DFT results

crystal & symmetry & system & functional & remark & result \\
\hline
Au & Fm-3m & interstitial O at the intrinsic stacking fault on (111), relative to its lowest site in the bulk & r2SCAN (VASP) & not checked against measurements & site energy at 0.0 Å from the fault center with 6 Au neighbors 0.061 eV; site energy at 0.8 Å from the fault center with 4 Au neighbors 0.063 eV; site energy at 3.0 Å from the fault center with 4 Au neighbors -0.016 eV; site energy at 4.2 Å from the fault center with 4 Au neighbors 0.000 eV; site energy at 11.9 Å from the fault center with 6 Au neighbors 0.499 eV \\
Mo & Im-3m & solute Pb on the (110) surface, unreconstructed, with the step along [1-11], on the vicinal (5 4 -1) surface with terraces 11.5 Å wide, one Pb per 8.1 Å of step, relative to Pb in place of a top-layer Mo atom in the terrace's middle & r2SCAN+rVV10 on rescaled PBEsol geometries & not checked against measurements; the guest largely left this site as it relaxed & site energy E$_{site}$ of an impurity substituting for an outermost-layer Mo atom at the bottom of the step 1.58 eV \\